crystal	symmetry	theory	result
Mg$_{3}$Ru$_{2}$CuSn$_{3}$	P$\bar{6}$2m, No. 189	r2SCAN	field gradient Vzz (Mg) 1.53 ×10²¹ V/m²; field gradient's asymmetry (Mg) 0.34; quadrupole coupling size (Mg) 7.35 MHz; highest NQR line (Mg) 2.16 MHz; field gradient Vzz (Ru) 6.82 ×10²¹ V/m²; field gradient's asymmetry (Ru) 0.00
Ca3LaIn2	Pmc21	r2SCAN	field gradient Vzz (La) 7.02 ×10²¹ V/m²; field gradient's asymmetry (La) 0.02; quadrupole coupling size (La) 34.9 MHz; highest NQR line (La) 7.49 MHz
TiCoNi2	P4/mmm	r2SCAN	field gradient Vzz (Ti) 0.00 ×10²¹ V/m²; field gradient Vzz (Co) -1.48 ×10²¹ V/m²; field gradient's asymmetry (Co) 0.00; quadrupole coupling size (Co) 15.0 MHz; highest NQR line (Co) 3.22 MHz; field gradient Vzz (Ni) 1.65 ×10²¹ V/m²
Li2AgRuF8	Cmmm	r2SCAN	field gradient Vzz (Ru) 11.1 ×10²¹ V/m²; field gradient's asymmetry (Ru) 0.16; quadrupole coupling size (Ru) 123 MHz; highest NQR line (Ru) 36.8 MHz
C$_{9}$H$_{8}$Cl$_{2}$O	P2$_{1}$/c, No. 14	r²SCAN+rVV10	field gradient Vzz (O) -17.5 ×10²¹ V/m²; field gradient's asymmetry (O) 0.23; quadrupole coupling size (O) 10.9 MHz; highest NQR line (O) 3.22 MHz
BaSrAsBr	R3m, No. 160	r²SCAN+rVV10	field gradient Vzz (Ba) 3.19 ×10²¹ V/m²; field gradient's asymmetry (Ba) 0.00; quadrupole coupling size (Ba) 18.2 MHz; highest NQR line (Ba) 9.09 MHz; field gradient Vzz (Sr) 4.11 ×10²¹ V/m²; field gradient's asymmetry (Sr) 0.00
CePaMoO$_{6}$	P$\bar{3}$1c, No. 163	r²SCAN+U	field gradient Vzz (Mo) 0.95 ×10²¹ V/m²; field gradient's asymmetry (Mo) 0.00; quadrupole coupling size (Mo) 0.507 MHz; highest NQR line (Mo) 0.152 MHz; field gradient Vzz (O) 3.39 ×10²¹ V/m²; field gradient's asymmetry (O) 0.58
Ti$_{2}$NbRh	P4/mmm, No. 123	r2SCAN	field gradient Vzz (Ti) 0.46 ×10²¹ V/m²; field gradient's asymmetry (Ti) 0.00; quadrupole coupling size (Ti) 2.75 MHz; highest NQR line (Ti) 0.588 MHz; field gradient Vzz (Nb) 6.58 ×10²¹ V/m²; field gradient's asymmetry (Nb) 0.00
K$_{2}$CdPdO$_{4}$	P2/m, No. 10	r2SCAN	field gradient Vzz (Cd) 17.1 ×10²¹ V/m²; field gradient's asymmetry (Cd) 0.18
ZnNiRhO$_{4}$	Imma, No. 74	r²SCAN+U	field gradient Vzz (Zn) 0.40 ×10²¹ V/m²; field gradient's asymmetry (Zn) 0.49; quadrupole coupling size (Zn) 1.18 MHz; highest NQR line (Zn) 0.339 MHz; field gradient Vzz (Ni) 1.49 ×10²¹ V/m²; field gradient's asymmetry (Ni) 0.46
Li2MnOF3	P41	r²SCAN+U	field gradient Vzz (Mn) -1.51 ×10²¹ V/m²; field gradient's asymmetry (Mn) 0.26; quadrupole coupling size (Mn) 12.1 MHz; highest NQR line (Mn) 3.57 MHz; field gradient Vzz (O) -7.32 ×10²¹ V/m²; field gradient's asymmetry (O) 0.76
La2Ir4GaAs3	P-4m2	r2SCAN	field gradient Vzz (La) -4.09 ×10²¹ V/m²; field gradient's asymmetry (La) 0.63; quadrupole coupling size (La) 20.4 MHz; highest NQR line (La) 4.18 MHz; field gradient Vzz (Ga) -5.59 ×10²¹ V/m²; field gradient's asymmetry (Ga) 0.00
Sr$_{3}$Ni$_{2}$Ge$_{4}$	C2/m, No. 12	r2SCAN	field gradient Vzz (Ni) -1.60 ×10²¹ V/m²; field gradient's asymmetry (Ni) 0.64; quadrupole coupling size (Ni) 6.26 MHz; highest NQR line (Ni) 3.34 MHz
NiCoSe4	P2/m	r²SCAN+rVV10	field gradient Vzz (Ni) 1.41 ×10²¹ V/m²; field gradient's asymmetry (Ni) 0.45; quadrupole coupling size (Ni) 5.51 MHz; highest NQR line (Ni) 2.84 MHz; field gradient Vzz (Co) 2.36 ×10²¹ V/m²; field gradient's asymmetry (Co) 0.15
Mg$_{2}$InAl	R$\bar{3}$m, No. 166	r2SCAN	field gradient Vzz (Mg) -0.19 ×10²¹ V/m²; field gradient's asymmetry (Mg) 0.00; quadrupole coupling size (Mg) 0.924 MHz; highest NQR line (Mg) 0.277 MHz; field gradient Vzz (In) -11.4 ×10²¹ V/m²; field gradient's asymmetry (In) 0.00
Ti$_{2}$NbZn$_{6}$	P6/mmm, No. 191	r2SCAN	field gradient Vzz (Ti) -7.63 ×10²¹ V/m²; field gradient's asymmetry (Ti) 0.04; quadrupole coupling size (Ti) 45.6 MHz; highest NQR line (Ti) 9.76 MHz; field gradient Vzz (Nb) -18.8 ×10²¹ V/m²; field gradient's asymmetry (Nb) 0.00